DFT results

hydroxylated (-111) surface of monoclinic ZrO2 (2.3 terminal OH/nm², 2.3 bridging OH/nm², 2.3 H2O/nm²), surface Zr atom (bonded to 6 O and H; 2.0 Å below the adsorbate-free surface's top heavy atom) beside the adsorbed product of the step O-H* + SiH3(NiPr2) → O-SiH3* + HNiPr2, surface coverage 0.75 nm⁻²; r2SCAN ΔSCF on r2SCAN+rVV10 geometries (remark: its lab check passed, but had no case like this; the product may have lower forms; less sure for a transition metal in a compound); Zr 3d5/2 CLS relative to the substrate component: 0.22 eV; initial-state contribution to the substrate-referenced zirconium 3d5/2 binding-energy shift: 0.15 eV; relaxation contribution to the Zr 3d5/2 chemical shift with respect to the substrate peak: 0.07 eV